formula; space group; case; theory; remark; result
Ti₂AuCuSi₄; P4̄m2, no. 115; -; PBEsol; -; electronic density of states near the Fermi level (within about 0.2 eV) 0.460 states/eV per atom
GaSe; -; isolated sheet; PBE+D3; without LO-TO splitting; maximum zone-center phonon frequency (no LO-TO splitting) 308 cm⁻¹
Sc₂InAlO₆; R3, no. 146; -; BLYP; -; calculated E_g 4.1 eV
MgCdZn₂O₄; Cm, no. 8; -; SevenNet-0 (machine-learned potential); -; lowest q = 0 optical phonon frequency ν_opt (minus sign if imaginary) 73.84 cm⁻¹
WCrO₆; -; isolated sheet; PBEsol; -; calculated E_g 0.9 eV
SnGeSi10; Cm; -2% biaxial strain in the (100) plane; r2SCAN; -; "largest Sn–ligand distance in the first coordination shell 2.534 Å; strain along the (100) plane normal 0.858 %"
Ti₂TaNbB₈; Pmmm, no. 47; -; PBEsol; -; "lattice parameter along the a axis 3.057 Å; unit-cell parameter b 5.297 Å; unit-cell edge length c 6.460 Å; mass density 7.240 g/cm3; mean NN distance 1.974 Å; shortest bond length from Nb to its first coordination sphere 2.427 Å"
ScCdInO₄; R3m, no. 160; -; r2SCAN; doubtful: it includes the strain energy of another functional's geometry; ΔE_f -2.3 eV/atom
Mn3Pt; P63/mmc; +4.5% uniaxial strain along [1-100]; WC; -; total density of states (TDOS) at E_F 0.504 states/eV per atom
In₂BSbAs₂; Imm2, no. 44; -; PET-OMat-S (machine-learned potential); -; B_0 57 GPa
Zn₆MnO₈; Fm3̄m, no. 225; -; LDA; -; "lattice parameter along the a axis 8.369 Å; mass density 6.517 g/cm3; mean NN distance 1.996 Å"
In3AlN4; Cm; -; r2SCAN; -; calculated E_g 0.7 eV
Ga₃Al₃P₅As; Pmm2, no. 25; -; r2SCAN; -; directional harmonic mean hole mass ⟨1/m_h*⟩⁻¹ 0.293 mₑ
Mn₂PtPd; P4/mmm, no. 123; -; PET-OMat-S (machine-learned potential); not the ground state; cell volume per atom 15 A^3/atom
KAuO2; Cmcm; +1% uniaxial strain along [001]; PBE+D3; doubtful: the k-points may have missed a band edge, or a crossing of bands; electron effective mass m* 1.22 mₑ
NbWTe₄; -; isolated sheet, uniaxial ΔL/L_0 = +1.5% along the in-plane direction orthogonal to a shortest lattice vector; PET-OMat-S (machine-learned potential); -; "elastic strain energy 1.336 meV per atom; σ_2D (uniaxial, tensile positive) 0.758 N/m"
HfIr2; Fd-3m; -; PBEsol; -; lowest q = 0 optical phonon frequency ν_opt (minus sign if imaginary) -87.66 cm⁻¹
Hf₂ZrSi₃N₈; P1, no. 1; -; MACE-MPA-0+D3(BJ) (machine-learned potential); -; cell volume per atom 11 A^3/atom
famatinite Cu₃SbS₄; -; under biaxial strain of +1.5% in the (001) plane, other dimensions fixed; PBEsol; doubtful; electronic density of states near the Fermi level (within about 0.2 eV) 0.280 states/eV per atom
TaNb2Si6; C222; -; PBE; -; electronic density of states near the Fermi level (within about 0.2 eV) 0.382 states/eV per atom
KIn₂CP; P4mm, no. 99; (110) in-plane biaxial strain of -1.5%; PBE; -; cell volume per atom 26 A^3/atom
Cs₃RbClI₃; R3̄m, no. 166; (101̄0) in-plane biaxial strain of -1%; MACE-MPA-0 (machine-learned potential); -; "elastic strain energy 0.582 meV per atom; ⟨σ_∥⟩ (tension positive) -0.202 GPa"
Y₂InGaO₆; P6̄m2, no. 187; -; PBE; -; calculated E_g 2.4 eV
half-Heusler TiCoSb; -; uniaxially strained by -2.4% along [110]; r2SCAN; -; "mass density 7.650 g/cm3; mean NN distance 2.499 Å; shortest bond length from Ti to its first coordination sphere 2.490 Å; largest Ti–ligand distance in the first coordination shell 2.562 Å; mean transverse strain ε_trans 0.706 %"